Computed values

Q: What does HSE06 give for ordered SnS0.5Se0.5Te (No. 1) (remark: doubtful: it includes the strain energy of another functional's geometry)?
A: The energy per atom referenced to the C2-ordered phase with 100% unlike pairs is 4.256 meV/atom.

Q: What does r2SCAN give for Co3 Ge3 Pd1 Si1 (No. 8) (biaxial ε∥ = -1.6%, (100) plane)?
A: The average DOS within approximately ±0.2 eV of the Fermi level is 0.485 states/eV per atom, the E_strain is 4.448 meV/atom and the ⟨σ∥⟩ (tension positive) is -3.471 GPa.

Q: What does r2SCAN give for CrBiS2 (C2/m)?
A: The E_f is -0.77 eV per atom.

Q: What does HSE06 give for disilicon tritelluride (No. 162) (remark: doubtful: it includes the strain energy of another functional's geometry)?
A: The E_f is 0.01 eV per atom.
In the lab, Si2Te3 (P-31c) shows a formation enthalpy of -18.6 kcal/mol, or -0.161 eV/atom (298 K).

Q: What does mBEEF give for Ba1 Ni1 O2 (No. 152) (parallel magnetic moments)?
A: The magnetic moment per atom is 0.50 μB per atom.

Task: estimate the HSE06 result for Hg1 Na1 Se1 (No. 12) (+1% uniaxial strain parallel to [001]).
Answer: calculated lowest direct band-gap energy E_dir 1.986 eV and directionally averaged hole effective mass (harmonic mean) 0.472 m0

Q: What does LDA give for Al2 Ga1 In1 N3 P1 (No. 44) (remark: doubtful: it includes the strain energy of another functional's geometry)?
A: The energy relative to the Cm ordering is 6.673 meV/atom.

Q: What does r2SCAN give for SrCuCrS3 (Cmcm) (spins up-up-down)?
A: The magnetic moment per atom is 0.17 μB per atom.

Task: estimate the MS2 result for Ge1 Ru3 (No. 221) (remark: doubtful).
Answer: E_f 0.19 eV per atom

Q: What does PBEsol give for Cu1 Fe2 Se4 (No. 12)?
A: The volume per atom is 16.2 A^3/atom.

Q: What does r2SCAN give for Ba1 Br1 H1 O1 (No. 186)?
A: The volume per atom is 23.7 A^3/atom.

Task: estimate the HSE06 result for Co6 Mg1 Ta1 (No. 123).
Answer: volume per atom 12.7 A^3/atom

Q: What does PET-OMat-S (machine-learned potential) give for As2 Fe1 Na1 O6 (No. 146) (remark: not the ground state; without LO-TO splitting)?
A: The ω_max(Γ) is 740 cm^-1.

Task: estimate the HSE06 result for Bi1 Ca2 K1 O5 (No. 71) (remark: doubtful: two programs disagree under PBEsol).
Answer: calculated lowest direct band-gap energy E_dir 3.083 eV and directionally averaged hole effective mass (harmonic mean) 2.222 m0

Task: estimate the HSE06 result for In2 Nb3 Zn1 (No. 123).
Answer: calculated bandgap 0.00 eV

Q: What does r2SCAN give for Co3 Hg1 Zn2 Zr3 (No. 38) (biaxial ε∥ = -1.5%, (001) plane)?
A: The average DOS within approximately ±0.4 eV of the Fermi level is 0.687 states/eV per atom, the spin polarization near EF is -10.90 % and the largest local magnetic moment (spin contribution) is 1.575 μ_B.

Task: estimate the PET-MAD-S 1.6+D3(BJ) (machine-learned potential) result for AlB3N2As2 (Pmm2).
Answer: lowest Γ-point phonon frequency excluding acoustic modes (imaginary reported as negative) -416.8 cm^-1

Task: estimate the MACE-MPA-0 (machine-learned potential) result for NiPd (Pmma) (at 9 GPa).
Answer: volume per atom 12.7 A^3/atom

Task: estimate the PBEsol result for Ag1 Mn1 Te2 Tl1 (No. 22).
Answer: magnetic moment per atom 0.00 μB per atom

Task: estimate the PBEsol result for Fe2 Mn1 Ti1 (No. 123) (remark: without LO-TO splitting).
Answer: ω_max(Γ) 314 cm^-1

Task: estimate the r2SCAN result for a 2D form of Al1 Cl6 Sc1 (biaxial in-plane strain ε = +0.75%) (remark: doubtful).
Answer: directionally averaged hole effective mass (harmonic mean) 1.607 m0

Task: estimate the OFR2 result for Hg1 Pb1 Se2 (No. 12) (remark: doubtful: it includes the strain energy of another functional's geometry).
Answer: E_f -0.36 eV per atom

Q: What does HSE06 give for ordered Hg0.25Zn0.75S0.5Se0.5 (No. 160)?
A: The E_f is -0.72 eV per atom.

Task: estimate the GW (G0W0@HSE06) result for Be1 Mg1 S6 Zn4 (No. 8).
Answer: calculated bandgap 4.52 eV

Q: What does r2SCAN give for ordered Hf0.75Ti0.25TaSi (No. 38)?
A: The volume per atom is 17.4 A^3/atom.

Q: What does r2SCAN give for LaSnHfAs3 (P21/m)?
A: The E_f is -0.94 eV per atom.

Task: estimate the PET-MAD-S 1.6 (machine-learned potential) result for Mg7Sn (Fm-3m) (+1% biaxial strain in the (001) plane).
Answer: E_strain 0.762 meV/atom and ⟨σ∥⟩ (tension positive) 0.514 GPa

Task: estimate the r2SCAN+rVV10 result for CePtSi (I41md) (at 4.5 GPa).
Answer: volume per atom 19.9 A^3/atom

Task: estimate the WC result for As1 Cd2 Cl1 (No. 160).
Answer: E_f -0.32 eV per atom

Q: What does PBEsol give for Bi2 Co1 Cu4 Pt5 (No. 8)?
A: The density is 15.46 g/cm^3, the mean distance to the closest neighbouring atom is 2.645 Å, the cell parameter a is 14.21 Å, the unit-cell parameter b is 3.839 Å, the c lattice constant is 7.926 Å and the β (conventional cell) is 122.0 deg.

Q: What does PBEsol give for Hg6 Pb1 Se6 Sn1 Te2 (No. 6)?
A: The average DOS within approximately ±0.4 eV of the Fermi level is 0.307 states/eV per atom.

Q: What does r2SCAN+SOC give for Li4IrAuIn2 (P-6m2)?
A: The volume per atom is 17.9 A^3/atom.